Within r²SCAN+rVV10, non-polar orthorhombic (Pbcn) HfO2 with Lu on 12.5% of the cation sites and Ta on 12.5% of the cation sites (stress-free, one quasi-random Hf24Lu4Ta4O64 cell) is found to have an effective coordination number of Lu of 5.8, a mean bond length of Lu of 2.182 Å, an effective coordination number of Hf of 5.8, a mean bond length of Hf of 2.080 Å, an effective coordination number of Ta of 5.7 and a mean bond length of Ta of 1.983 Å.
Within r²SCAN+rVV10, P42/nmc tetragonal ZrO2 containing 12.5% lutetium and 12.5% tantalum on the metal sites (stress-free, one quasi-random Zr24Lu4Ta4O64 cell) is found to have an effective coordination number of Lu of 7.6, a mean bond length of Lu of 2.278 Å, an effective coordination number of Zr of 6.8, a mean bond length of Zr of 2.156 Å, an effective coordination number of Ta of 4.8 and a mean bond length of Ta of 1.948 Å.
Within r²SCAN+rVV10, P42/nmc tetragonal ZrO2 containing 3.12% lutetium and 3.12% niobium on the metal sites (stress-free, one quasi-random Zr30LuNbO64 cell) is found to have an effective coordination number of Lu of 7.5, a mean bond length of Lu of 2.267 Å, an effective coordination number of Zr of 6.7, a mean bond length of Zr of 2.155 Å, an effective coordination number of Nb of 4.3 and a mean bond length of Nb of 1.922 Å.
Within r²SCAN+rVV10, Lu,Ta-codoped polar orthorhombic Hf0.5Zr0.5O2 (Pca2₁) with 12.5% Lu and 12.5% Ta on the cation sites (stress-free, one quasi-random Hf12Zr12Lu4Ta4O64 cell) is found to have an effective coordination number of Lu of 6.7, a mean bond length of Lu of 2.224 Å, an effective coordination number of Hf of 6.7, a mean bond length of Hf of 2.133 Å, an effective coordination number of Zr of 6.7 and a mean bond length of Zr of 2.144 Å.
Within r²SCAN+rVV10, polar o-Hf0.5Zr0.5O2 with 12.5% of the cations replaced by Lu and 3.12% of the O sites left vacant as compensation (stress-free, one quasi-random Hf14Zr14Lu4O62 cell) is found to have an effective coordination number of Lu of 6.7, a mean bond length of Lu of 2.249 Å, an effective coordination number of Hf of 6.5, a mean bond length of Hf of 2.120 Å, an effective coordination number of Zr of 6.6 and a mean bond length of Zr of 2.142 Å.
Within r²SCAN+rVV10, perovskite-type LaLuO3 ((001) film at +1% biaxial strain, space group P21/m) (remark: not checked against measurements) is found to have an effective coordination number of Lu of 6, a largest displacement of Lu from its ideal site of 0.00 Å and a largest displacement of O from its ideal site of 0.73 Å.
Lu/Ta co-substituted Hf0.5Zr0.5O2 (monoclinic, P21/c) with cation fractions of 3.12% and 3.12%, respectively (stress-free, one quasi-random Hf15Zr15LuTaO64 cell) was studied in r²SCAN+rVV10, where its effective coordination number of Lu equals 6.8, its mean bond length of Lu equals 2.219 Å, its effective coordination number of Hf equals 6.7, its mean bond length of Hf equals 2.128 Å, its effective coordination number of Zr equals 6.7 and its mean bond length of Zr equals 2.140 Å.
Within r²SCAN+rVV10, polar o-ZrO2 with 12.5% of the cations replaced by Lu and 3.12% of the O sites left vacant as compensation (stress-free, one quasi-random Zr28Lu4O62 cell) is found to have an effective coordination number of Lu of 6.6, a mean bond length of Lu of 2.237 Å, an effective coordination number of Zr of 6.5, a mean bond length of Zr of 2.138 Å, an effective coordination number of O of 3.4 and a mean bond length of O of 2.148 Å.
tetragonal (P42/nmc) Hf0.5Zr0.5O2 with Lu on 12.5% of the cation sites and Nb on 12.5% of the cation sites (stress-free, one quasi-random Hf12Zr12Lu4Nb4O64 cell) was studied in r²SCAN+rVV10, where its effective coordination number of Lu equals 7.6, its mean bond length of Lu equals 2.276 Å, its effective coordination number of Hf equals 6.8, its mean bond length of Hf equals 2.144 Å, its effective coordination number of Zr equals 6.7 and its mean bond length of Zr equals 2.150 Å.
Within r²SCAN+rVV10, Lu-doped tetragonal (P42/nmc) ZrO2 with Lu on 6.25% of cation sites and compensating vacancies on 1.56% of O sites (clamped to the polar phase's (111) plane at 0% biaxial strain, in its own lowest orientation, one quasi-random Zr30Lu2O63 cell) is found to have an effective coordination number of Lu of 7.5, a mean bond length of Lu of 2.282 Å, an effective coordination number of Zr of 6.7, a mean bond length of Zr of 2.156 Å, an effective coordination number of O of 3.4 and a mean bond length of O of 2.163 Å.
polar o-ZrO2 with 18.8% of the cations replaced by Lu and 4.69% of the O sites left vacant as compensation (stress-free, one quasi-random Zr26Lu6O61 cell) was studied in r²SCAN+rVV10 (remark: the polar phase is strongly distorted), where its effective coordination number of Lu equals 6.7, its mean bond length of Lu equals 2.258 Å, its effective coordination number of Zr equals 6.5, its mean bond length of Zr equals 2.137 Å, its effective coordination number of O equals 3.4 and its mean bond length of O equals 2.155 Å.
Within r²SCAN+rVV10, Lu-doped rutile TiO2 with 2 Lu replacing Ti and 1 O vacancy per 8 formula units (lowest arrangement found, stress-free, space group Imm2) (remark: not checked against measurements) is found to have an effective coordination number of Lu of 6, a largest displacement of Lu from its ideal site of 0.12 Å and a largest displacement of O from its ideal site of 0.21 Å.